{"formula": "Ta6W3Ru", "sg": "P21/m", "xc": "r2SCAN meta-GGA", "magnetic moment [Bohr magnetons per atom]": 0.00}
{"formula": "Cu13Si2", "sg": "Cmcm, orthorhombic", "xc": "r2SCAN meta-GGA", "magnetic moment [Bohr magnetons per atom]": 0.00}
{"formula": "Mg2ZnO3", "sg": "P-3m1", "xc": "r2SCAN meta-GGA", "magnetic moment [Bohr magnetons per atom]": 0.00}
{"formula": "V(SH)S", "sg": "Pm, monoclinic", "xc": "r2SCAN meta-GGA", "remark": "the magnetic order is undecided", "magnetic moment [Bohr magnetons per atom]": 0.00}
{"formula": "Ag2CuAsSe4", "sg": "I-4, tetragonal", "xc": "r2SCAN+rVV10", "magnetic moment [Bohr magnetons per atom]": 0.00}
{"formula": "Ag16CdB15Se32", "sg": "I-4", "xc": "r2SCANh", "magnetic moment [Bohr magnetons per atom]": 0.00}
{"formula": "MgZrNi4", "sg": "F-43m, cubic", "xc": "r2SCAN meta-GGA", "magnetic moment [Bohr magnetons per atom]": 0.00}
{"formula": "ZnNi9O10", "sg": "P-1, triclinic", "xc": "r2SCAN+U", "magnetic moment [Bohr magnetons per atom]": 0.10}
{"formula": "MgPtIn", "sg": "Pnma, orthorhombic", "xc": "r2SCAN meta-GGA", "magnetic moment [Bohr magnetons per atom]": 0.00}
{"formula": "tetragonal TiSnO3", "xc": "r2SCAN meta-GGA", "magnetic moment [Bohr magnetons per atom]": 0.00}
{"formula": "MgSn(SO4)3", "sg": "R3c, rhombohedral", "xc": "r2SCANh", "magnetic moment [Bohr magnetons per atom]": 0.00}
{"formula": "Ca3UN4", "sg": "I4/mmm, tetragonal", "xc": "HSE06 hybrid DFT", "magnetic moment [Bohr magnetons per atom]": 0.00}
{"formula": "K3Ta(O2)4", "sg": "I-42m, tetragonal", "xc": "DFT (PBEsol)", "magnetic moment [Bohr magnetons per atom]": 0.00}
{"formula": "RbIr2Sb2", "sg": "I4/mmm, tetragonal", "xc": "r2SCAN meta-GGA", "magnetic moment [Bohr magnetons per atom]": 0.00}
{"formula": "LiAcBi", "sg": "P4/nmm, tetragonal", "xc": "r2SCAN+rVV10", "magnetic moment [Bohr magnetons per atom]": 0.00}
{"formula": "GdRhAl", "sg": "Pnma, orthorhombic", "xc": "r2SCAN meta-GGA", "remark": "the magnetic order is undecided", "magnetic moment [Bohr magnetons per atom]": 0.00}